DFT results

| crystal | space group | system | method | remark | result |
|---|---|---|---|---|---|
| OH-terminated α-quartz SiO2(0001) (9.7 geminal silanols/nm²) | - | etch step (*O)2Si(OH)2 + HCl(g) + H2O(g) → (*O)2SiCl(OH) + H2O(g) + H2O(g) (HCl replacing OH, with H2O as the proton's relay), 1.44 nm² cell | rev-vdW-DF2//r2SCAN+rVV10 | not checked against measurements; a proton is already shared or passed in the adsorbed state | E_ads of both molecules together before reaction (negative if bound) -0.87 eV |
| missing O atom near the interface of a GeO2 film on Ge(001) | - | 1.9 Å into the amorphous GeO2 from interface 1, total charge 0, reaction: Ge-Ge + HF → Ge-F + H-Ge | r2SCAN meta-GGA | one path at one site in one model; an end point may not be fully relaxed; not checked against measurements | Ea,fwd 1.77 eV |
| gas-phase dissociative electron attachment e⁻ + PMe2(NEtMe) → PMe2⁻ + NEtMe | - | - | PBE0-D3(BJ)//ωB97X-D3(BJ) | not checked against measurements | 0 K thermochemical threshold energy 2.30 eV |
| interstitial H near the interface of amorphous Al2O3 on ZnO(11-20) | - | 1.9 Å into the amorphous Al2O3 from interface 1, bonded to 1 O at charge +1, bonded to 1 Al at charge -1 | HISS | one site in one model; one charge is only metastable; the same calculation in HSE06 missed its lab check | thermodynamic charge transition level ε(+1/0) referenced to the ZnO valence band maximum 6.11 eV; thermodynamic charge transition level ε(+1/-1) referenced to the ZnO valence band maximum 4.16 eV |
| first intermediate in the aqueous cleavage of the Si-O bond of Si(OSi(OH)3)F2-OSi(OH)3 (a cluster model of SiO2) by water (helped by H3PO4) | - | 3 further explicit waters, etchant at 1 mol/L, associative path; at this point: adduct | ωB97M-V/SMD//B3LYP-D4 | - | bond order (Wiberg) of the Si–O linkage to the departing fragment 0.69; IAO-derived charge of the silicon center 2.00 e; q_IAO(leaving O) -1.02 e |
| bond scission of adsorbed CCF3 that gives CCF2* and F* on rhodium (100) | - | - | harmonic transition-state theory on optB88-vdW//rev-vdW-DF2 | the same calculation in rev-vdW-DF2 missed its lab check on barriers | log10 of the forward rate constant in s⁻¹ at 200 °C 3.5; log10 of the forward rate constant in s⁻¹ at 300 °C 5.2; log10 of the forward rate constant in s⁻¹ at 400 °C 6.4; lg(k_rev/s⁻¹) at 300 °C, site-normalised, unit coverages 5.2 |
| (111) surface of germanium with one H atop every top-layer Ge atom | - | etch step (*Ge)GeI3 → *GeI + GeI2(g) (GeI2 leaving; once the site has reacted with 2 HI), 1.25 nm² cell | transition-state theory on r2SCAN+rVV10 | this method missed its lab check on barriers; the products lie above the transition state; the saddle may be that of another motion | log10 of the rate coefficient for barrier crossing in s⁻¹ at 25 °C 2.1; log10 of the rate coefficient for barrier crossing in s⁻¹ at 250 °C 6.7; log10 of the rate coefficient for barrier crossing in s⁻¹ at 600 °C 9.2 |
| Sb_4 cluster on monolayer MoSe2 | - | lowest form found, unreacted with the surface | HSE06+D3(BJ)//r2SCAN+rVV10 | the same calculation in r2SCAN+rVV10 missed its lab check | cluster binding energy per atom vs. separated adatoms on the surface (positive = bound) 2.08 eV; Eb = (E_slab + n E_atom − E_cluster/slab)/n 2.58 eV; E_2 + E_2 − EN (adsorbed clusters, N the total number of atoms) 3.23 eV |
| zinc-blende cadmium telluride | F-43m | Pt interstitial defect (Pt_i), with the pure elements as reservoirs | rev-vdW-DF2 with HSE06 band edges | a lower state may be missing; not checked against measurements | E_form (EF at midgap) 1.53 eV; most stable charge state with the Fermi level at midgap 0.00 e |
| gallium phosphide (GaP) | F-43m | in shear on (111) along [-1-12], other stresses relaxed | GGA-PBEsol | the same calculation in r2SCAN missed its lab check | theoretical shear strength at the first true-stress peak 12.0 GPa |
| Si(NHSiH3)(OH)2-NHSiH3 + HO2⁻ (O-O intact) in aqueous solution, Si-N bond cleavage (silicon nitride cluster model) | - | 3 further explicit waters, etchant at 1 mol/L, associative path | r2SCAN-D4/SMD//B3LYP-D4 | this method missed its lab check; the change with temperature is unreliable; ωB97M-V's Si-N barriers are far below those from measured etch rates | base-10 logarithm of the per-bond Eyring rate in s⁻¹ at 80 °C and an etchant concentration of 1 mol L⁻¹ 4.6 |
| wurtzite gallium nitride | - | Cd dopant on a Ga site adjacent to a vacant N site (Cd_Ga–Va_N), charge +1, spin 1/2, about Cs symmetry, nucleus: Ga with 4 N at 1.89 to 1.96 Å, 3.18 Å from the atom with the most spin | DD-PBE0 on HSE06 geometries | this charge is never the stable one | net unpaired spin inside the atomic Voronoi polyhedron 0.002 electrons |
| ordered Hf0.5Zr0.5O2 | Pc | Pt dopant on a Hf site (Pt_Hf), polar orthorhombic phase, Hf and Zr in alternate (001) planes, charge -3, spin 1/2, about C1 symmetry, nucleus: O with 2 Zr at 2.05 to 2.19 Å and 1 Hf at 2.15 Å, 2.64 Å from the atom with the most spin | PBEsol on HSE06 geometries | this charge is never the stable one; the sign means little, as η is near 1 | oxygen-17 quadrupole coupling constant (QCC) -1.28 MHz |
| a-InZnO (In:Zn = 1:5) | - | O atom (bonded to 4 Zn; 2.91 Å from the defect) at an O vacancy holding one H (charge -1; as H on metal; the missing O was bonded to 1 In and 3 Zn; nearest metals Zn at 1.6 Å, Zn at 1.9 Å, In at 2.1 Å, Zn at 2.5 Å and Zn at 3.1 Å) | r2SCAN meta-GGA | not checked against measurements; a learned potential made the glass; it may ionize in a larger cell; metals trap two of the electrons, and in HSE06 such forms are almost never as stable as charge +1; without the cell's charged background, about 0.2 eV higher per unit of positive charge; with the core hole its sign may differ | initial-state ΔBE(O 1s) vs. the O mean in the defect-free film -0.32 eV; initial-state chemical shift of the O 1s XPS binding energy from the same atom's defect-free value -0.06 eV |
| m-zirconia | - | N dopant on an O site (N_O), threefold O site, charge -1, no free-carrier scattering, 1e20 defects/cm³ | HSE06 (partly with r2SCAN force constants) + T-matrix and Boltzmann transport | the same calculation in r2SCAN missed its lab check on dopants that give free carriers; the host's anharmonic force constants fit less well than usual | mode-averaged phonon scattering rate at 2 THz due solely to defect-induced mass disorder 0.00086 ns⁻¹; mode-averaged phonon scattering rate at 3 THz due solely to defect-induced mass disorder 0.0062 ns⁻¹; mode-averaged phonon scattering rate at 4 THz due solely to defect-induced mass disorder 0.11 ns⁻¹; mode-averaged phonon scattering rate at 6 THz due solely to defect-induced mass disorder 0.50 ns⁻¹; mode-averaged phonon scattering rate at 8 THz due solely to defect-induced mass disorder 3.2 ns⁻¹ |
| hydroxylated (001) face of monoclinic-phase HfO2 bearing 7.6 bridging OH groups per square nanometer | - | C atom (bonded to 3 H and C) of intact adsorbed EtOH, coverage 0.95 per nm² | PBEsol ΔSCF on r2SCAN+rVV10 geometries | its lab check passed, but had no case like this | EB(C 1s) (adsorbate-free surface E_vac = 0, calibrated to one experimental line) 290.53 eV |
| clean Si(001)-2×1 | - | band of the wag of BH2 bonded to Si and Sn (one mode per cell) at the reacting site after the step BH3(g) → BH2* + H* (at the two atoms of one dimer (bare Si and bare Sn)), 2.4 nm² cell | rev-vdW-DF2 | not checked against measurements; the product may have lower forms | integrated IR absorption intensity per cell, polarised along the surface normal 0.1 km/mol |
| SiHCl3 adsorbed on Si-terminated PtSi(011) (axes b < a < c) precovered with 3.8 PF3 per nm² | - | 1.58 nm² cell | r2SCAN+rVV10//rev-vdW-DF2 | the same calculation in rev-vdW-DF2 missed its lab check on clean surfaces; the layer has a lower arrangement that the search missed | adsorption energy ΔE_ads (exothermic negative) -0.47 eV; change in adsorbate binding energy from the clean surface (positive = weakened, negative = strengthened) -0.05 eV |
| a-InGaO (In:Ga = 1:5) | - | O atom (neighbours Ga at 1.88 Å (which has 4 O), Ga at 2.08 Å (6 O), In at 2.25 Å (6 O), In at 2.40 Å (6 O)), defect-free, quenched sample 2, 1 eV broadening, energy scale calibrated to ZnO's measured peak | r2SCAN with a full core hole | such values missed their lab check; a learned potential made the glass | photon energy at which the O K-edge absorption cross section first reaches 0.25 Mb 532.19 eV; O K-edge XAS centroid (528–548 eV) 538.37 eV; location of the 1st of 4 maxima in the O K-edge absorption cross-section 533.9 eV; O K-edge absorption peak energy (2nd of 4 peaks) 536.3 eV; oxygen K-edge NEXAFS peak position (3rd peak out of 4) 538.3 eV; position of the 4th of 4 absorption peaks at the O K edge 541.0 eV |
| anatase titanium dioxide | - | Ca interstitial defect (Ca_i), in the lowest form on its migration path | HSE06 hybrid DFT | a rival form or path lies close; not checked against measurements | lowest principal elastic dipole moment at charge +2 and EF = Ev (positive sign: defect expands the lattice) 9.0 eV; intermediate principal value of the force dipole tensor (elastic dipole, positive for dilation of the crystal) in the +2 charge state, EF at the valence band top 17.1 eV; most positive principal value of the elastic dipole tensor for charge state +2, Fermi level pinned at the VBM (positive for an expansive defect) 35.0 eV |
| isolated Ta adatom on W(211) | - | - | transition-state theory on PBEsol | the same calculation in r2SCAN+rVV10 missed its lab check on barriers | k_hop,2 per path, second-easiest direction (T = 25 °C) 1.1e-43 s⁻¹; k_hop,2 per path, second-easiest direction (T = 100 °C) 1.5e-32 s⁻¹; k_hop,2 per path, second-easiest direction (T = 250 °C) 7.2e-20 s⁻¹; k_hop,2 per path, second-easiest direction (T = 400 °C) 7.7e-13 s⁻¹ |
| NbN | P-6m2 | dissolved Ag, rich limits set by the pure elements or spontaneous vacancies, ignoring other compounds | RPBE on r2SCAN geometries | the same calculation in r2SCAN missed its lab check; this route is in doubt | activation energy for N-vacancy-mediated diffusion at equilibrium under Nb-rich conditions, referenced to the most stable site 7.79 eV; Q (V_N mechanism, equilibrium, N-rich, from the most stable site) 13.52 eV |
| iPr-amd ligand loss from adsorbed Al(iPr-amd)(CH3)2, giving Al(CH3)2* + iPr-amd* on Al-terminated NiAl(100) | - | iPr-amd: N,N'-diisopropylacetamidinate | RPBE//rev-vdW-DF2 | this method puts whole depositions too far uphill | ΔE of reaction with adsorbates at infinite separation -1.24 eV |
| aqueous oxidation of the Si-Si bond of SiF3-SiF3 (a cluster model of silicon) by peracetic acid | - | 3 further explicit waters, etchant at 1 mol/L, an alternative to the lowest path found, multistep oxidation | r2SCAN-D4/SMD//B3LYP-D4 | this method missed its lab check | Gibbs free energy barrier at 25 °C (largest rise from the reactants or any preceding minimum) 26.0 kJ/mol |